formula & symmetry & case & functional & remark & result \\
\hline
free pair of neutral boron and titanium atoms & - & lowest-lying state found, central collision (b = 0), energy in the centre-of-mass frame & scalar-relativistic r²SCAN & not checked against measurements & r$_{min}$ at 300 eV 0.4956 Å; r$_{min}$ at 1000 eV 0.3065 Å; r$_{min}$ at 3000 eV 0.1824 Å \\
amorphous Al$_{2}$O$_{3}$ surface bearing 7.2 OH groups per nm² & - & reaction GeH4 → GeH3* + H* (with the H going to the surface's O), cell footprint 1.11 nm² & r²SCAN+rVV10 & this method missed its lab check on barriers; one patch of a glass that a learned potential made; the slab has a lower form & TS energy relative to separated reactants 1.15 eV \\
B2 ruthenium monoaluminide & - & Cd$_{Al}$ center & PBEsol & not checked against measurements & diagonal component of the isotropic elastic dipole tensor, P$_{11}$ = P$_{22}$ = P$_{33}$ (positive for lattice expansion) 8.0 eV \\
gas-phase reaction HN(CH3)2 + cyclo[OSiH2OSiH2OSiH2] → CH3N(CH3)SiH2OSiH2OSiH2OH & - & second reactant: a molecular model of a siloxane ring of three Si; surface modeled: silica & ωB97X-D3(BJ) & - & ΔS$_{rxn}$ at 298 K and 1 bar -141.6 J/(mol K); vibrational zero-point term in Δ$_{r}$H 1.5 kJ mol⁻¹ \\
Σ51 (117)[1-10] symmetric tilt grain boundary in bcc W & - & - & PBEsol & the same calculation in r2SCAN missed its lab check & grain boundary energy 2.597 J m-2 \\
amorphous Si3N4 with 4.3 NH2 and 4.3 NH per nm² & - & HfCl4 adsorbed on a full inhibitor layer of acetic acid (bound by AcOH + NH2* → C2H3O2* + NH3; 4.3 per nm²), less one molecule per cell,, 1.16 nm² cell, gas at 10 Pa & transition-state theory on ωB97M-V//r²SCAN+rVV10 & not checked against measurements; one patch of a glass that a learned potential made; the slab has a lower form; with estimated vibrations & base-10 logarithm of the equilibrium fractional coverage of the intact adsorbate at 250 °C, without reactions 0.0 \\
Mo2 cluster adsorbed on monolayer MoTe$_{2}$ & - & most stable isomer not lying flat on the surface & r²SCAN+rVV10 & - & minimum Mo-Mo interatomic distance in the cluster 2.03 Å; shortest interatomic distance to Te in the surface 2.94 Å; cluster net charge from Bader analysis 0.32 e; net Hirshfeld spin moment of the cluster 0.8 μB; adhesion energy relative to the free cluster frozen in its supported geometry (positive = bound) 1.22 eV \\
supported Rh_4 cluster on bare RuO$_{2}$(110) & - & lowest-energy geometry found, no chemical reaction with the support & PBEsol & the same calculation in r2SCAN+rVV10 missed its lab check; the slab's magnetism may be an artefact; its magnetic state differs between methods & E$_{form}$ per atom (vs. bulk metal) 1.58 eV; E$_{b}$ = (E$_{slab}$ + n E$_{atom}$ − E$_{cluster}$/slab)/n 5.09 eV; fragmentation energy into adsorbed clusters of 2 and 2 atoms 2.13 eV \\
gas-phase reaction [B(SiH3)3]2 → 2 B(SiH3)3 & - & - & CCSD(T)//PBE0-D3(BJ) & not checked against measurements & dissociation enthalpy ΔH at 298 K 210.0 kJ mol⁻¹ \\
one He atom on free-standing pristine monolayer 1T-PtSe2 & - & physisorbed & r²SCAN+rVV10 & - & distance along the surface normal from the sheet mid-plane 4.63 Å; Bader charge q on the He atom 0.00 e; nearest-neighbour He(guest)–Se(sheet) separation 3.86 Å; maximum atomic displacement in the sheet 0.00 Å; net spin moment 0.00 μB \\
CH adsorbed on Si/Ti-terminated Ti$_{5}$Si$_{3}$(0001) & - & 1.44 nm² of surface per periodic cell & RPBE//rev-vdW-DF2 & not checked against measurements; its magnetic state may differ from rev-vdW-DF2's & mean formation energy per adsorbate at 2.1 per nm², against CH$_{4}$(g) and H$_{2}$(g) 0.76 eV \\
amorphous In-Ga-Zn-O (In:Ga:Zn = 4:1:1) & - & O atom (neighbours Zn at 1.94 Å (which has 5 O), In at 2.04 Å (6 O), In at 2.05 Å (5 O); 3.16 Å from the defect) at an O vacancy (charge 0; the missing O was bonded to 3 In and 1 Zn; nearest metals In at 1.9 Å, In at 2.0 Å, In at 2.4 Å, Zn at 2.7 Å and Ga at 3.6 Å) & LAK with a full core hole on r²SCAN geometries & such values missed their lab check; a learned potential made the glass; it may ionize in a larger cell & O K-edge XANES onset shift (same atom, with defect minus without) -0.17 eV; E$_{centroid}$(with defect) − E$_{centroid}$(without defect) for the same atom's O K-edge absorption -0.16 eV \\
NH$_{3}$ binding to [Fe(NH$_{3}$)$_{4}$(H$_{2}$O)$_{2}$]²⁺ in water (giving [Fe(NH$_{3}$)$_{5}$(H$_{2}$O)]²⁺ + H$_{2}$O) & - & - & r²SCAN-D4/SMD//B3LYP-D4 with no outer waters & the same calculation in ωB97M-V/SMD missed its lab check; the method's mean absolute error on like measurements is 8.8 log units; a species may have a lower form & lg K for complex formation at 25 °C 2.1 \\
FSG (SiOF) with 7 at.% F (modeled as Si$_{36}$F$_{8}$O$_{68}$) & - & reaction Si-F + HF → Si-F + HF of one molecule with one Si-F bond, attack at a single representative 1.58 Å bond, on a four-coordinate Si with F at 1.58 Å and O at 1.60, 1.61 and 1.61 Å, departing F bound to 1 Si & r²SCAN on r²SCAN+rVV10 geometries & the same calculation in r2SCAN+rVV10 missed its lab check on reaction energies; the glass is a bond-switching model; an exchange, so it measures only a rearrangement of the glass & final-state energy relative to the free reactant molecule and pristine glass (by-product in the gas phase, negative if exoergic) 0.00 eV \\
wurtzite GaN with 12.5% Mg and 12.5% Hf on the cation sublattice & - & fully relaxed Ga$_{36}$Mg$_{6}$Hf$_{6}$N$_{48}$ supercell, one special quasi-random structure & HSE06 & not checked against measurements & a-axis length 3.264 Å; c 5.201 Å \\
bare Cu(111) slab & - & reaction RuO4 → RuO3* + O* at a full inhibitor layer of aniline (bound by aniline → C6H6N* + ½ H2; 5.4 per nm²), less one molecule per cell,, cell footprint 1.48 nm² & rev-vdW-DF2//r²SCAN+rVV10 & not checked against measurements & final-state energy with products adsorbed, relative to reactants at infinite separation -1.29 eV \\
F atom transfer from adsorbed PF$_{3}$ to the Si-terminated Mo$_{3}$Si(110) surface, leaving PF$_{2}$* & - & - & harmonic transition-state theory on RPBE//rev-vdW-DF2 & - & log10 k$_{fwd}$ (s⁻¹) at 200 °C 3.2; log10 k$_{fwd}$ (s⁻¹) at 300 °C 4.8; log10 k$_{fwd}$ (s⁻¹) at 400 °C 6.0; log10 of the site-normalized backward rate constant in s⁻¹ at unit coverages, 300 °C 2.8; log10 of the reaction probability per incident gas molecule at 300 °C -4.8 \\
germanium-I & - & nearest-neighbor N$_{Ge}$–V$_{Ge}$ pair, total magnetization (μB): 1 for q = -2, 0 for q = -3 & DD-r²SCAN & depends on the cell's size; such values missed their lab check & relaxation energy in charge state -2, from the equilibrium geometry of charge state -3 0.07 eV; HR factor, q = -2, starting at the q = -3 geometry 6.6; effective phonon energy ħΩ in charge state -2, along the -2/-3 configuration coordinate 11 meV; relaxation energy in charge state -3, from the equilibrium geometry of charge state -2 0.10 eV; HR factor, q = -3, starting at the q = -2 geometry 8.7; effective phonon energy ħΩ in charge state -3, along the -2/-3 configuration coordinate 12 meV \\
α-cristobalite SiO2(101) with 4.9 single silanols per nm² & - & B atom (bonded to 3 Cl, and to O of the surface) of intact adsorbed BCl3, coverage 0.61 per nm² & PBEsol ΔSCF on r²SCAN+rVV10 geometries & its lab check passed, but had no case like this & E$_{B}$(B 1s) (adsorbate-free surface E$_{vac}$ = 0, calibrated to one experimental line) 198.93 eV \\
diamond cubic elemental silicon & - & nearest-neighbor Sb$_{Si}$–Si$_{i}$ pair, charge 0, spin 1/2, about Cs symmetry, nucleus: Si with 4 Si at 2.35 to 2.41 Å, 3.21 Å from the atom with the most spin, mean of 2 alike & DD-PBE0 on HSE06 geometries & - & Voronoi atomic spin population ρ 0.027 electrons \\
an isolated pair of neutral F and Fe atoms & - & lowest electronic state found & scalar-relativistic r²SCAN & - & HOMO energy at 0.125 Å -6.26 eV; HOMO energy at 0.15 Å -5.53 eV; HOMO energy at 0.2 Å -5.19 eV; HOMO energy at 0.25 Å -4.65 eV; HOMO energy at 0.3 Å -4.91 eV; HOMO energy at 0.35 Å -5.20 eV \\
Ru2Al3 & I4/mmm & off-center F on Al's site, the 2a Al site & PBEsol & not checked against measurements & defect formation energy relative to the lowest-energy F site at the Ru-rich limit where a native defect becomes spontaneous 2.15 eV; defect formation energy relative to the lowest-energy F site at the Al-rich limit where a native defect becomes spontaneous 5.51 eV; relative formation energy of F (most stable site = 0) at chemical potentials midway between the two limits 3.69 eV \\
h-BN & P63/mmc & Mg on B's site next to interstitial H, at the measured lattice, charge 0, Cs symmetry & PBEsol & - & d(H–N) at the defect 1.038 Å; H···N distance from the defect H atom to the nearest acceptor it points toward 2.139 Å \\
a-Al$_{2}$O$_{3}$/a-In$_{3}$GaZn$_{2}$O$_{8}$ interface with a nearby oxygen vacancy & - & 0.6 Å deep in the a-In$_{3}$GaZn$_{2}$O$_{8}$ layer measured from interface 2, bonded to 1 Al, 1 Ga and 1 In & HSE06 & one site in one model; one charge is only metastable; the glass itself may hold the carrier; not converged with the cell's size; a lower structure may be missing; this method missed its lab check & +2/+1 trap level above the valence band edge of amorphous In$_{3}$GaZn$_{2}$O$_{8}$ 2.98 eV; separation between the amorphous In$_{3}$GaZn$_{2}$O$_{8}$ conduction-band edge and the +2/+1 trap level, E$_{C}$ − E$_{t}$ -0.72 eV; +2/+1 trap level above the valence band edge of amorphous Al$_{2}$O$_{3}$ 3.49 eV; separation between the amorphous Al$_{2}$O$_{3}$ conduction-band edge and the +2/+1 trap level, E$_{C}$ − E$_{t}$ 1.95 eV; +2/0 trap level above the valence band edge of amorphous In$_{3}$GaZn$_{2}$O$_{8}$ 2.63 eV; separation between the amorphous In$_{3}$GaZn$_{2}$O$_{8}$ conduction-band edge and the +2/0 trap level, E$_{C}$ − E$_{t}$ -0.37 eV \\